First-principles data

Within DFT-PBEsol, Ca2MgO3 (space group P-3m1, no. 164) is found to have a compression modulus of 126 GPa.